Calculated properties

Calculations on Si incorporated on the Ga sublattice (SiGa) (site 2 of 2) in GaSe (P-6m2, No. 187) (1 in 16) with r2SCAN+D3(BJ) yield a lattice constant a of 3.763 Å, a lattice constant c of 15.92 Å, a mean distance from the doped site to its 4 nearest neighbours of 2.367 Å and a change in volume per atom of -0.416 %.
Calculations on Se incorporated on the S sublattice (SeS) (next to 1 Cu) in SrCuOS (Pm, No. 6) (1 in 8) with DFT-r2SCAN (remark: doubtful) yield a density of states within about 0.4 eV of the Fermi level of 0.313 states/eV per atom.
Calculations on a sheet of 1T-HfS2 (P-3m1) (3 layers) with DFT (LDA) yield a hole mass (harmonic mean over directions) of 0.245 m_e.
Calculations on InGaSe2 (R3m) with revPBE+D3(BJ) yield a volume of 26.0 Å³/atom.
With rev-vdW-DF2, we obtain for a two-dimensional crystal of Ge<sub>2</sub>Sb<sub>4</sub>S<sub>3</sub>Te<sub>5</sub> (Pm, No. 6) (1 layer) a mean distance to the nearest neighbour of 2.771 Å, a height between the outermost atoms of 11.57 Å, a lattice constant a of 4.096 Å and a lattice constant b of 6.937 Å.
With PBE+D3(BJ), we obtain for a sheet of FeCoO4 (P2/m) (2 layers) a net magnetic moment of 0.50 μB/atom.
With DFT-PBEsol, we obtain for the (110) surface of K2NaAlF6 (Fm-3m) (5.7 Å film) a surface energy of 0.49 J/m2.
Calculations on Mg<sub>3</sub>SeO<sub>6</sub> (R-3, No. 148) with DFT-PBEsol yield a mean electron effective mass of 0.50 m_e.